DFT results

LaAlIrO6 [P-31c] | DFT-r2SCAN | mean Bader charge (La) 2.30 e | mean Bader charge (Al) 2.59 e | mean Bader charge (Ir) 2.29 e | mean Bader charge (O) -1.20 e
Ba2UOsO8 [P-1, triclinic] | DFT-r2SCAN | energy above hull 67 meV/atom | cohesive energy 5.98 eV/atom | density 6.32 g/cm³ | formation energy with spin-orbit coupling -2.634 eV/atom
Li3WO4 [P-1, triclinic] | r2SCAN+U | volume 9.0 Å³ per atom
Sr6Bi3P [P21/c] | r2SCAN+rVV10 | energy of formation -1.11 eV per atom
FrEuMnSe3 [Cmcm, orthorhombic] | r2SCAN+rVV10 | states at Fermi level with spin-orbit coupling 0.63 per eV per atom
La2NiN [Cmcm, orthorhombic] | DFT-r2SCAN (remark: metallic, and in good metals electrons carry most of the heat) | bulk over shear modulus 2.26 | longitudinal sound speed 4.27 km/s | transverse sound speed 2.25 km/s | mean sound speed 2.52 km/s | Debye temperature 274 K | minimum lattice thermal conductivity 0.65 W/(m K)
Sc2Pt2Zn [Immm, orthorhombic] | DFT-r2SCAN | nearest neighbours (Pt–Zn) 2.57 Å | nearest neighbours (Sc–Pt) 2.73 Å
VPd5P [P4/mmm, tetragonal] | DFT-r2SCAN | interband ε2 (0.5 eV) 41 | interband ε2 (0.75 eV) 30 | interband ε2 (1 eV) 26 | interband ε2 (1.25 eV) 30 | interband ε2 (1.5 eV) 34 | interband ε2 (2 eV) 32